DFT results

C3GaTi4 MAX phase, biaxial ε∥ = -1%, (0001) plane / PET-OMAD-S (machine-learned potential) / volume per atom: 11 Å³ per atom
InBiV2O8 (space group I-4) / mBJ / electron effective mass: 1.96 m_0
Al5NiPtRu3 (space group P4mm) / DFT (r2SCAN) / density of electronic states g(E) within roughly 0.2 eV on either side of the Fermi level: 0.380 states/eV per atom / arithmetic mean of the Voigt and Reuss shear moduli: 106.3 GPa / Young's modulus E in the Hill approximation: 272.3 GPa / second-order elastic constant C11: 311.6 GPa / second-order elastic constant C12: 171.4 GPa / second-order elastic constant C13: 132.8 GPa
As2CeCoNi (space group P4/nmm), ε = -3.6% along [110], all other strain components zero / DFT (PBEsol) / theoretical energy band gap: 0.0 eV